Formula  Symmetry  System  Method  Result
Pb₄CdZn₃As₆Sb₂  P1, triclinic  -  DFT (r2SCAN)  theoretical density 6.544 g/cc; mean NN distance 2.568 Å; unit cell dimension a 7.547 Å; b-axis lattice constant 7.557 Å; c-axis lattice parameter 8.665 Å; ⟨d⟩ from the Pb site to its 4 NNs 2.778 Å
Zn₃V  P6₃/mmc, hexagonal  -  DFT (r2SCAN)  theoretical density 7.284 g/cc; mean NN distance 2.693 Å; unit cell dimension a 5.456 Å; c-axis lattice parameter 4.369 Å; ⟨d⟩ from the Zn site to its 12 NNs 2.711 Å
Al₂GaIn₅N₄Sb₄  Pm, monoclinic  -  DFT (r2SCAN)  theoretical density 5.769 g/cc; mean NN distance 2.202 Å; unit cell dimension a 6.847 Å; b-axis lattice constant 3.911 Å; c-axis lattice parameter 13.52 Å; conventional unit cell angle β 99.51 deg
InAlAsSb  Pmc21  -  DFT (r2SCAN)  theoretical density 4.903 g/cc; mean NN distance 2.585 Å; unit cell dimension a 4.285 Å; b-axis lattice constant 7.492 Å; c-axis lattice parameter 7.143 Å; ⟨d⟩ from the As site to its 4 NNs 2.584 Å
L12 Cu₃Pt  -  (110) biaxial strain, ε = +1%  DFT (r2SCAN)  theoretical density 12.67 g/cc; mean NN distance 2.581 Å; minimum distance from Pt to its nearest neighbors 2.581 Å; longest Pt bond length in the first coordination shell 2.632 Å; relative change in the (110) interplanar spacing -0.930 %
InGeTe₂  Fd3̄m, cubic  -  DFT (r2SCAN)  theoretical density 6.481 g/cc; mean NN distance 3.026 Å; unit cell dimension a 12.20 Å
Ni₄PtCo₃  P4/mmm, tetragonal  -  DFT (r2SCAN)  theoretical density 11.09 g/cc; mean NN distance 2.476 Å; unit cell dimension a 2.530 Å; c-axis lattice parameter 14.20 Å; ⟨d⟩ from the Pt site to its 12 NNs 2.613 Å
AlAsS₂  P2/c, monoclinic  -  DFT-PBEsol  theoretical density 3.611 g/cc; mean NN distance 2.396 Å; unit cell dimension a 7.904 Å; b-axis lattice constant 3.396 Å; c-axis lattice parameter 5.875 Å; conventional unit cell angle β 104.5 deg
Pt₄BaO₈  R3̄m, rhombohedral  -  DFT (r2SCAN)  theoretical density 8.254 g/cc; mean NN distance 2.090 Å; unit cell dimension a 6.408 Å; c-axis lattice parameter 17.75 Å; ⟨d⟩ from the Pt site to its 6 NNs 2.079 Å
SrPt2AlGe  P4/nmm  -  DFT (r2SCAN)  theoretical density 9.750 g/cc; mean NN distance 2.696 Å; unit cell dimension a 4.313 Å; c-axis lattice parameter 10.57 Å; ⟨d⟩ from the Al site to its 4 NNs 2.554 Å
Cu₃Fe  Cmcm, orthorhombic  -  DFT-PBEsol  theoretical density 8.921 g/cc; mean NN distance 2.504 Å; unit cell dimension a 5.036 Å; b-axis lattice constant 8.852 Å; c-axis lattice parameter 4.117 Å; ⟨d⟩ from the Cu site to its 12 NNs 2.532 Å
HgCaPH  R3̄m, rhombohedral  -  DFT-PBEsol  theoretical density 6.211 g/cc; mean NN distance 2.262 Å; unit cell dimension a 4.230 Å; mean distance between the Hg site and its first-shell neighbors 1.883 Å